Simulation summary

amorphous Ge20Te52S28 by r2SCAN+rVV10 (remark: a learned potential made the glass; this method failed its lab check; its conductivities tend to be low) → Allen–Feldman thermal conductivity κ_AF at T = 600 K 0.131 W m⁻¹ K⁻¹
a-Si0.63Al0.32Ca0.05Ox by r2SCAN+rVV10 (remark: a learned potential made the glass; this method failed its lab check; its conductivities tend to be low) → Allen–Feldman thermal conductivity κ_AF at T = 600 K 1.09 W m⁻¹ K⁻¹
a-As–Se (35 at.% As and 65 at.% Se) by r2SCAN+rVV10 (remark: a learned potential made the glass; this method failed its lab check; its conductivities tend to be low) → Allen–Feldman thermal conductivity κ_AF at T = 100 K 0.139 W m⁻¹ K⁻¹, Allen–Feldman thermal conductivity κ_AF at T = 150 K 0.148 W m⁻¹ K⁻¹, Allen–Feldman thermal conductivity κ_AF at T = 200 K 0.152 W m⁻¹ K⁻¹, Allen–Feldman thermal conductivity κ_AF at T = 250 K 0.154 W m⁻¹ K⁻¹, Allen–Feldman thermal conductivity κ_AF at T = 400 K 0.157 W m⁻¹ K⁻¹, Allen–Feldman thermal conductivity κ_AF at T = 500 K 0.157 W m⁻¹ K⁻¹
amorphous Hf59La41 oxide by r2SCAN+rVV10 (remark: a learned potential made the glass; this method failed its lab check; its conductivities tend to be low) → Allen–Feldman thermal conductivity κ_AF at T = 100 K 0.418 W m⁻¹ K⁻¹, Allen–Feldman thermal conductivity κ_AF at T = 150 K 0.557 W m⁻¹ K⁻¹, Allen–Feldman thermal conductivity κ_AF at T = 200 K 0.656 W m⁻¹ K⁻¹, Allen–Feldman thermal conductivity κ_AF at T = 250 K 0.725 W m⁻¹ K⁻¹, Allen–Feldman thermal conductivity κ_AF at T = 400 K 0.831 W m⁻¹ K⁻¹, Allen–Feldman thermal conductivity κ_AF at T = 500 K 0.862 W m⁻¹ K⁻¹
a-Zn0.58Sn0.3Ga0.12Ox by r2SCAN+rVV10 (remark: a learned potential made the glass; this method failed its lab check; its conductivities tend to be low) → Allen–Feldman thermal conductivity κ_AF at T = 600 K 0.895 W m⁻¹ K⁻¹
a-As–Te–Se (42 at.% As, 39 at.% Te and 19 at.% Se) by r2SCAN+rVV10 (remark: a learned potential made the glass; this method failed its lab check; its conductivities tend to be low) → Allen–Feldman thermal conductivity κ_AF at T = 600 K 0.135 W m⁻¹ K⁻¹
amorphous Ge50Ga20S30 by r2SCAN+rVV10 (remark: a learned potential made the glass; this method failed its lab check; its conductivities tend to be low) → Allen–Feldman thermal conductivity κ_AF at T = 600 K 0.348 W m⁻¹ K⁻¹
a-Sb–Te (13 at.% Sb and 87 at.% Te) by r2SCAN+rVV10 (remark: a learned potential made the glass; this method failed its lab check; its conductivities tend to be low) → Allen–Feldman thermal conductivity κ_AF at T = 100 K 0.141 W m⁻¹ K⁻¹, Allen–Feldman thermal conductivity κ_AF at T = 150 K 0.147 W m⁻¹ K⁻¹, Allen–Feldman thermal conductivity κ_AF at T = 200 K 0.148 W m⁻¹ K⁻¹, Allen–Feldman thermal conductivity κ_AF at T = 250 K 0.149 W m⁻¹ K⁻¹, Allen–Feldman thermal conductivity κ_AF at T = 400 K 0.150 W m⁻¹ K⁻¹, Allen–Feldman thermal conductivity κ_AF at T = 500 K 0.151 W m⁻¹ K⁻¹
a-Al-Hf-Si-Zr-O-N (cation ratio Al:Hf:Si:Zr = 48:42:5:5, N/(N+O) = 0.33) by r2SCAN+rVV10 (remark: a learned potential made the glass; this method failed its lab check; its conductivities tend to be low) → Allen–Feldman thermal conductivity κ_AF at T = 100 K 0.340 W m⁻¹ K⁻¹, Allen–Feldman thermal conductivity κ_AF at T = 150 K 0.503 W m⁻¹ K⁻¹, Allen–Feldman thermal conductivity κ_AF at T = 200 K 0.635 W m⁻¹ K⁻¹, Allen–Feldman thermal conductivity κ_AF at T = 250 K 0.736 W m⁻¹ K⁻¹, Allen–Feldman thermal conductivity κ_AF at T = 400 K 0.910 W m⁻¹ K⁻¹, Allen–Feldman thermal conductivity κ_AF at T = 500 K 0.967 W m⁻¹ K⁻¹
a-Al0.38Zr0.24Ta0.21Nb0.17Ox by r2SCAN+rVV10 (remark: a learned potential made the glass; this method failed its lab check; its conductivities tend to be low) → Allen–Feldman thermal conductivity κ_AF at T = 100 K 0.407 W m⁻¹ K⁻¹, Allen–Feldman thermal conductivity κ_AF at T = 150 K 0.591 W m⁻¹ K⁻¹, Allen–Feldman thermal conductivity κ_AF at T = 200 K 0.730 W m⁻¹ K⁻¹, Allen–Feldman thermal conductivity κ_AF at T = 250 K 0.832 W m⁻¹ K⁻¹, Allen–Feldman thermal conductivity κ_AF at T = 400 K 1.00 W m⁻¹ K⁻¹, Allen–Feldman thermal conductivity κ_AF at T = 500 K 1.06 W m⁻¹ K⁻¹
a-B–C–N (62 at.% B, 9 at.% C and 29 at.% N, 3.236 g/cc) by r2SCAN+rVV10 (remark: a learned potential made the glass; the glass is under strong stress; this method failed its lab check; its conductivities tend to be low) → Allen–Feldman thermal conductivity κ_AF at T = 100 K 0.510 W m⁻¹ K⁻¹, Allen–Feldman thermal conductivity κ_AF at T = 150 K 1.01 W m⁻¹ K⁻¹, Allen–Feldman thermal conductivity κ_AF at T = 200 K 1.52 W m⁻¹ K⁻¹, Allen–Feldman thermal conductivity κ_AF at T = 250 K 1.97 W m⁻¹ K⁻¹, Allen–Feldman thermal conductivity κ_AF at T = 400 K 2.91 W m⁻¹ K⁻¹, Allen–Feldman thermal conductivity κ_AF at T = 500 K 3.27 W m⁻¹ K⁻¹
a-Zr-Hf-O-N (cation ratio Zr:Hf = 62:38, N/(N+O) = 0.38) by r2SCAN+rVV10 (remark: a learned potential made the glass; this method failed its lab check; its conductivities tend to be low) → Allen–Feldman thermal conductivity κ_AF at T = 100 K 0.437 W m⁻¹ K⁻¹, Allen–Feldman thermal conductivity κ_AF at T = 150 K 0.612 W m⁻¹ K⁻¹, Allen–Feldman thermal conductivity κ_AF at T = 200 K 0.743 W m⁻¹ K⁻¹, Allen–Feldman thermal conductivity κ_AF at T = 250 K 0.836 W m⁻¹ K⁻¹, Allen–Feldman thermal conductivity κ_AF at T = 400 K 0.984 W m⁻¹ K⁻¹, Allen–Feldman thermal conductivity κ_AF at T = 500 K 1.03 W m⁻¹ K⁻¹
a-La0.6Ti0.25Zr0.1Si0.05Ox by r2SCAN+rVV10 (remark: a learned potential made the glass; this method failed its lab check; its conductivities tend to be low) → Allen–Feldman thermal conductivity κ_AF at T = 100 K 0.410 W m⁻¹ K⁻¹, Allen–Feldman thermal conductivity κ_AF at T = 150 K 0.550 W m⁻¹ K⁻¹, Allen–Feldman thermal conductivity κ_AF at T = 200 K 0.649 W m⁻¹ K⁻¹, Allen–Feldman thermal conductivity κ_AF at T = 250 K 0.717 W m⁻¹ K⁻¹, Allen–Feldman thermal conductivity κ_AF at T = 400 K 0.822 W m⁻¹ K⁻¹, Allen–Feldman thermal conductivity κ_AF at T = 500 K 0.853 W m⁻¹ K⁻¹
amorphous indium-oxygen (40 at.% In and 60 at.% O) by r2SCAN+rVV10 (remark: a learned potential made the glass; this method failed its lab check; its conductivities tend to be low) → Allen–Feldman thermal conductivity κ_AF at T = 100 K 0.455 W m⁻¹ K⁻¹, Allen–Feldman thermal conductivity κ_AF at T = 150 K 0.596 W m⁻¹ K⁻¹, Allen–Feldman thermal conductivity κ_AF at T = 200 K 0.693 W m⁻¹ K⁻¹, Allen–Feldman thermal conductivity κ_AF at T = 250 K 0.758 W m⁻¹ K⁻¹, Allen–Feldman thermal conductivity κ_AF at T = 400 K 0.855 W m⁻¹ K⁻¹, Allen–Feldman thermal conductivity κ_AF at T = 500 K 0.883 W m⁻¹ K⁻¹
amorphous Si60Zn40 oxide by r2SCAN+rVV10 (remark: a learned potential made the glass; this method failed its lab check; its conductivities tend to be low) → Allen–Feldman thermal conductivity κ_AF at T = 600 K 0.817 W m⁻¹ K⁻¹
amorphous Al59Si33Sr8 oxide by r2SCAN+rVV10 (remark: a learned potential made the glass; this method failed its lab check; its conductivities tend to be low) → Allen–Feldman thermal conductivity κ_AF at T = 100 K 0.467 W m⁻¹ K⁻¹, Allen–Feldman thermal conductivity κ_AF at T = 150 K 0.691 W m⁻¹ K⁻¹, Allen–Feldman thermal conductivity κ_AF at T = 200 K 0.857 W m⁻¹ K⁻¹, Allen–Feldman thermal conductivity κ_AF at T = 250 K 0.977 W m⁻¹ K⁻¹, Allen–Feldman thermal conductivity κ_AF at T = 400 K 1.18 W m⁻¹ K⁻¹, Allen–Feldman thermal conductivity κ_AF at T = 500 K 1.25 W m⁻¹ K⁻¹